Within r2SCAN, an O vacancy near the interface of SiO2 on Si(001) (0.1 Å into the Si from interface 1, total charge 0, reaction: Si-Si + HCl → Si-Cl + H-Si) (remark: one path at one site in one model; not checked against measurements) is found to have an energy of the initial state relative to the neutral site alone and HCl in the gas of -0.11 eV, an energy of the transition state relative to the neutral site alone and HCl in the gas of 0.97 eV and an energy of the final state relative to the neutral site alone and HCl in the gas of 0.19 eV.
an O vacancy in the near-interface region of SiO2 on strained Si0.75Ge0.25(001) (matched to Si) (5.7 Å into the amorphous SiO2 from interface 1, total charge 0, reaction: Si-Si + HCl → Si-Cl + H-Si) was studied in HSE06 (remark: one path at one site in one model; an end point may not be fully relaxed; may include a change elsewhere in the stack; the reactants have a lower arrangement; not checked against measurements), where its energy of the initial state relative to the neutral site alone and HCl in the gas equals 0.31 eV.